Calculated properties

crystal; symmetry; system; method; remark; result
alpha-alumina; -; oxygen divacancy (VO–VO), lowest-energy configuration for each charge state; HSE06 hybrid DFT; not checked against measurements; "V_rel (q = 0) -2.0 Å³; slope of the defect formation energy versus biaxial strain in the (001) plane (tensile positive) for charge state 0 65 meV/%; dE_f/dε for uniaxial stress ∥ [100] (ε > 0 in tension, q = 0, min. over orientations) -2 meV/%; rate of change of the formation energy with uniaxial-stress tensile strain along [100], q = 0, highest value over orientations 44 meV/%"
HCN/t-MoSi2(112) (Si-terminated); -; -; rev-vdW-DF2; "this method missed its lab check on binding energies; the surface itself rearranges"; "adsorption free energy in the harmonic approximation at 200 °C and 10 Pa -0.36 eV; adsorption free energy in the harmonic approximation at 300 °C and 10 Pa -0.09 eV; adsorption free energy in the harmonic approximation at 400 °C and 10 Pa 0.18 eV"
charge-compensated La-doped tetragonal Hf0.5Zr0.5O2 (P42/nmc) with La on 6.25% of cation sites and vacancies on 1.56% of O sites; -; in-plane lattice fixed to the polar phase's (111) plane at -2% biaxial strain, most stable orientation of this phase, one Hf15Zr15La2O63 special quasirandom structure; DFT-LDA; "not checked against measurements; the tetragonal cell is distorted, and is tetragonal only on average"; average ion-clamped dielectric constant ε∞ 5.27
H-transfer step from adsorbed PH2 to the Rh(111) surface, PH2* → PH* + H*; -; -; RPBE//rev-vdW-DF2; the saddle is mainly another motion than the bond's breaking; activation energy from the adsorbed reactant 0.13 eV
gaseous COI2⁺; -; doublet, cation of: diiodooxocarbon; ωB97X-D3(BJ); -; "net atomic charge of carbon in the Hirshfeld scheme 0.14 e; net atomic charge of oxygen in the Hirshfeld scheme -0.07 e; charge on each iodine atom by Hirshfeld partitioning 0.47 e; Hirshfeld spin density on C 0.02; Hirshfeld spin density on O 0.01; Hirshfeld Nα − Nβ for each I atom 0.48"
low-density amorphous InGaZnO4 (5.24 g/cm³); -; "O atom (bonded to 2 Ga and 1 Zn; 3.58 Å from the defect) at interstitial H (charge -1; as H on metal; nearest metals Zn at 1.7 Å, Zn at 1.8 Å, Zn at 2.9 Å, In at 3.0 Å and Ga at 3.6 Å)"; r2SCAN meta-GGA; "such values missed their lab check; a learned potential made the glass; usually not the lowest form at this charge; includes a lasting rearrangement of the glass"; "¹⁷O QCC (C_Q) 4.27 MHz; quadrupolar asymmetry 0.60"
amorphous HfO2 with 6.7×10¹⁴ OH/cm²; -; reaction O-H* + Mo(C6H6)2 → O-Mo(C6H6)(C6H6·H)*, in-plane cell area 1.19 nm², pressure of the gas 10 Pa; transition-state theory on optB88-vdW//r²SCAN+rVV10; "r2SCAN+rVV10 missed its lab check on sticking probabilities; a lower path may exist; one patch of a glass that a learned potential made; with estimated vibrations"; common logarithm of the forward reaction rate coefficient (per second, from the adsorbed state) at 250 °C -2.5
one K atom on a free-standing GaSe monolayer missing one Se atom from its upper face; -; at its adsorption site for approach from above, sheet supercell of 63 atoms; HSE06+rVV10 on r²SCAN+rVV10 geometries; -; "HOMO energy relative to the vacuum level on the atom's side -4.15 eV; ε_LUMO relative to E_vac on the atom's side -3.34 eV"
(110)-oriented silicon terminated with one hydrogen per topmost surface atom; -; Si2H6 adsorbed, simulation cell cross-section 1.25 nm²; rev-vdW-DF2//r²SCAN+rVV10; not checked against measurements; molecular ΔE_ads (negative for binding) -0.25 eV
W (tungsten); Im-3m, #229; iodine in an interstitial position (I_i), ground-state site, I neighbors: 9 W, host W off-lattice, I source: HI, by-product: H2; r²SCAN+rVV10 on rescaled r²SCAN geometries; "not checked against measurements; the small cell strains the interstitial, raising its energy"; "heat of solution without zero-point correction 14.73 eV; zero-point-corrected dissolution energy (zero-point term from r²SCAN) 14.77 eV"
hydroxylated (101) surface of α-cristobalite SiO2, 4.9 OH nm⁻², all single silanols; -; "reaction O-SiMe3* + SiH2(NEt2)2 → O-SiH2(NEt2)* + SiMe3(NEt2) (inhibitor's displacement; following O-H* + SiMe3(NMe2) → O-SiMe3* + HNMe2; the grafted Si is bonded to one O of the surface), periodic surface cell, 1.63 nm²"; rev-vdW-DF2//r²SCAN+rVV10; not checked against measurements; "adsorption energy before reaction (negative if bound) -0.92 eV; energy change on going from the separated reactants to the separated products -0.04 eV; reaction energy ΔE, separated reactants → adsorbed products (before desorption) -0.56 eV; desorption energy of the volatile product 0.52 eV"
second reaction intermediate for cleavage of the Si–N bond in Si(NHSiH3)2(NH2)-NHSiH3 (silicon nitride cluster model) by HF2⁻ in aqueous solution; -; "3 further explicit waters, etchant at 1 mol/L, associative path; at this point: adduct"; B3LYP-D4/C-PCM; -; "length of the Si–N bond to the leaving group 1.853 Å; Si–F distance to the incoming group 1.745 Å; angle between the newly bound group and the leaving group at the reaction center 89 degrees"
anatase titanium dioxide; I4_1/amd, #141; aluminum–vacancy complex (AlTi–VO), charge +2, spin 1/2, about C1 symmetry, nucleus: O with 3 Ti at 1.92 to 2.00 Å, 2.73 Å from the atom with the most spin; HSE06 hybrid DFT; the defect's images may have set the spin's place; "¹⁷O isotropic hyperfine coupling constant -7.86 MHz; oxygen-17 anisotropic hyperfine constant b, defined by A∥ = a + 2b -5.88 MHz; oxygen-17 quadrupole coupling constant (QCC) -1.14 MHz; η_EFG 0.89; ∫(ρ↑ − ρ↓) dV over the atom's Voronoi cell 0.033 electrons; s-orbital spin population in the atom's PAW sphere 0.001 electrons"
dissociation of adsorbed cyclo[C(CHCH2)CHCHCHCH] into cyclo[C(CHCH)CHCHCHCH]* and H* on Mo(110); -; -; harmonic transition-state theory on rev-vdW-DF2; this method missed its lab check on barriers; "200 °C forward rate constant, log10(k/s⁻¹) 6.7; 300 °C forward rate constant, log10(k/s⁻¹) 7.8; 400 °C forward rate constant, log10(k/s⁻¹) 8.6; base-10 logarithm of the per-site reverse rate constant in s⁻¹ at 300 °C and unit coverages 3.2"
isolated neutral Na–Xe diatomic system; -; lowest-lying state found, central collision (b = 0), energy in the centre-of-mass frame; scalar-relativistic r²SCAN; "not checked against measurements; the basis may hold a barely bound electron too tightly"; turning-point distance for a collision energy of 3000 eV 0.3498 Å
fragmentation of a free BiS molecule into the Bi⁻ anion and atomic sulfur upon electron capture; -; -; B2GP-PLYP-D3(BJ)//ωB97X-D3(BJ); not checked against measurements; reaction threshold energy from thermochemistry at 0 K 2.22 eV
aqueous-phase Si–Cl bond breaking induced by the HF2⁻ ion in Si(SiH3)3–Cl (model cluster for halogen-etched silicon); -; 3 additional explicit water molecules, 1 M etchant, direct pathway without adduct formation; ωB97M-V/SMD//B3LYP-D4; "this method missed its lab check; the change with temperature is unreliable; rough, as its top isn't a saddle"; "effective activation Gibbs energy at 80 °C (maximum rise above the lowest preceding minimum, reactants and off-path minima included) 67.0 kJ mol⁻¹; log10 of the Eyring rate constant per bond (s⁻¹) at 80 °C and 1 M etchant 3.0"
Cl-covered Ge(001)-2×1; -; reaction GeH2(g) + Cl* → GeH2Cl* (insertion in a surface bond) at a surface Ge atom, 2.56 nm² cell; r²SCAN+rVV10; -; "bond distance of the new Ge-Ge bond in the product state 2.45 Å; new Ge-Cl bond length in the product 2.14 Å"
zinc-blende gallium arsenide; F-43m, #216; sodium replacing gallium (NaGa), defects of charge -2 at 1 × 10²⁰ cm⁻³, no scattering by free electrons or holes; r²SCAN + T-matrix and Boltzmann transport; this method missed its lab check on dopants that give free carriers; lattice thermal conductivity at 300 K with defect scattering from the mass difference only 36.8 W/m-K
bare TiN(100); -; "H2 adsorbed on a full inhibitor layer of bis(dimethylamino)dimethylsilane (bound by SiMe2(NMe2)2 → SiC4H12N* + C2H6N*; 1.1 per nm²), 1.78 nm² cell"; r²SCAN+rVV10; -; "minimum interatomic distance between H of the adsorbed molecule and Ti of the substrate surface 2.21 Å; (d_ads − d_gas)/d_gas for the molecule's most stretched H-H bond 4 %; net molecular charge in the adsorbed state (Bader partitioning) -0.04 e"
LaGaO3 in its ilmenite form; -; no external stress; HSE06 on r²SCAN+rVV10 geometries; "not checked against measurements; the ilmenite-type cell is probably only metastable; the ilmenite-type cell's phonons weren't tested"; ΔE vs. perovskite 1039.3 meV per formula unit
erbium-doped o-HfO2 (Pbcn), dopant content 6.25% of cation sites, compensating oxygen-vacancy content 1.56% of oxygen sites; -; zero stress, one Hf30Er2O63 special quasirandom structure (SQS); HSE06 on r²SCAN+rVV10 geometries; "not checked against measurements; 4f levels left out"; calculated band gap (counting any defect levels) 5.0 eV
the 180° domain wall on (10-10) in wurtzite Al0.500Sc0.250Ga0.250N; -; the zigzag inversion boundary IDB*, one random arrangement of 216 sites; r²SCAN+rVV10; -; "mean Al bond length inside a domain 1.904 Å; mean Sc bond length inside a domain 2.076 Å; mean Ga bond length inside a domain 1.958 Å; mean bond length of Al at the wall 1.899 Å; mean bond length of Sc at the wall 2.079 Å; mean bond length of Ga at the wall 1.952 Å"
electron-impact cracking of MoCl2Br gas to MoClBr⁺ + Cl + 2e⁻; -; -; ωB97M-V//ωB97X-D3(BJ); not checked against measurements; reaction threshold energy from thermochemistry at 0 K 12.52 eV